Calculations on Ge on Ga's site next to a vacancy of Ga in wurtzite GaN in P63mc (net spin 1 μB at charge -1 and 0 μB at charge -2) with HSE06 + one-dimensional multiphonon theory (remark: such values missed their lab check badly, and real capture can be far faster) yield a direct multiphonon capture cross-section at 300 K (electron capture at charge -1) of 1.3e-19 cm², a direct multiphonon capture cross-section at 150 K (electron capture at charge -1) of 2.3e-20 cm², a direct multiphonon capture cross-section at 450 K (electron capture at charge -1) of 3.9e-19 cm², a direct multiphonon capture coefficient at 300 K (electron capture at charge -1) of 3.4e-12 cm³/s and an activation energy of the capture cross-section near 300 K (electron capture at charge -1) of 0.07 eV. Calculations on the point defect Al<sub>C</sub> in 4H-carborundum in P6<sub>3</sub>mc (on the quasi-cubic site of C, net spin 1 μB at charge +2 and 2 μB at charge +1, in a metastable form at charge +1) with HISS + one-dimensional multiphonon theory with HSE06 coupling (remark: the same atoms are lower as another defect; the spin is unsure; other routes probably dominate; such values missed their lab check badly, and real capture can be far faster) yield a direct multiphonon capture cross-section at 300 K (electron capture at charge +2) of 4e-20 cm².